[optB88-vdW//r2SCAN+rVV10] non-crystalline Si₃N₄ with 4.3 surface NH₂ and 4.3 surface NH per square nanometer, tetrakis(ethylmethylamido)hafnium adsorbed on a full inhibitor layer of acetic acid (bound by AcOH + NH2* → C2H3O2* + NH3; 4.3 per nm²), surface cell area 1.16 nm² (remark: not checked against measurements; crowded by its periodic images; one patch of a glass that a learned potential made; the slab has a lower form): molecular E_ads, negative for exothermic adsorption = -1.29 eV
[r2SCAN+rVV10] bare TiSi₂(001) in the C54 phase, MoO2Br2 adsorbed, surface cell area 1.57 nm² (remark: not checked against measurements; includes a rearrangement of the surface; the slab has a lower form): molecular E_ads, negative for exothermic adsorption = -5.81 eV
[rev-vdW-DF2//r2SCAN+rVV10] amorphous HfO2 with 6.7 OH per nm², MoOF4 adsorbed, 1.19 nm² cell (remark: not checked against measurements; includes a rearrangement of the surface; one patch of a glass that a learned potential made; the adsorbed molecule has a nearly broken bond): molecular E_ads, negative for exothermic adsorption = -2.08 eV
[ωB97M-V//r2SCAN+rVV10] OH-terminated amorphous SiO₂ (4.1 OH nm⁻²), bis(tert-butylimido)bis(dimethylamido)molybdenum adsorbed on a full inhibitor layer of butylphosphonic acid (bound by BuPO3H2 + OH* → PC4H10O3* + H2O; 3.4 per nm²), less one molecule per cell,, surface cell area 1.45 nm² (remark: not checked against measurements; one patch of a glass that a learned potential made; the slab has a lower form): molecular E_ads, negative for exothermic adsorption = -1.21 eV
[optB88-vdW//r2SCAN+rVV10] bare W(110), MoCl5 adsorbed on a full inhibitor layer of tris(dimethylamino)(methyl)silane (bound by SiMe(NMe2)3 → SiC5H15N2* + C2H6N*; 1.3 per nm²), 1.48 nm² cell (remark: not checked against measurements; the inhibitors move aside, over an unknown barrier): molecular E_ads, negative for exothermic adsorption = -2.80 eV
[r2SCAN+rVV10] clean Ru(0001), tetrakis(ethylmethylamido)hafnium adsorbed on a full inhibitor layer of ethanol (bound by EtOH → C2H5O* + ½ H2; 5.7 per nm²), surface cell area 1.57 nm² (remark: not checked against measurements): molecular E_ads, negative for exothermic adsorption = -0.71 eV
[rev-vdW-DF2//r2SCAN+rVV10] clean TiN(100), MoF6 adsorbed on a full inhibitor layer of pyridine (bound by pyridine → C5H4N* + ½ H2; 4.5 per nm²), surface cell area 1.78 nm² (remark: not checked against measurements; its electronic state is in doubt; the adsorbed precursor is ionized, so this holds only at about one per cell): molecular E_ads, negative for exothermic adsorption = -1.89 eV
[HSE06-D3(BJ)//r2SCAN+rVV10] OH-terminated amorphous TiO₂ (4.1 OH nm⁻²), MoO2Cl2 adsorbed on a full inhibitor layer of trimethoxy(propyl)silane (bound by Si(nPr)(OMe)3 + H* → SiC5H13O2* + CH4O; 2.0 per nm²), surface cell area 1.46 nm² (remark: not checked against measurements; one patch of a glass that a learned potential made): molecular E_ads, negative for exothermic adsorption = -1.60 eV